Computed values

alpha-quartz silica [P3$_{2}$21], Bi$_{Si}$ by hybrid DFT (HSE06) -> shortest Bi–O bond length, q = +1 1.95 Å, off-center displacement of Bi (charge state +1) 0.09 Å, shortest Bi–O bond length, q = 0 2.05 Å, off-center displacement of Bi (charge state 0) 0.21 Å, shortest Bi–O bond length, q = -1 2.10 Å, off-center displacement of Bi (charge state -1) 0.74 Å
amorphous InGaZnO$_{4}$ (a-InGaZnO$_{4}$), O atom (bonded to 1 In and 3 Zn; to 2 In, 1 Ga and 1 Zn without the defect; 1.82 Å from the defect) at interstitial H (charge -1; as a hydroxyl; nearest metals Zn at 2.2 Å, Zn at 2.3 Å, Ga at 2.4 Å, In at 2.7 Å and In at 3.0 Å) by HSE06 on r2SCAN geometries (remark: such values missed their lab check; a learned potential made the glass; it may ionize in a larger cell; metals trap two of the electrons, and in HSE06 such forms are almost never as stable as charge +1; includes a lasting rearrangement of the glass) -> ¹⁷O quadrupole coupling constant (C_Q) 1.65 MHz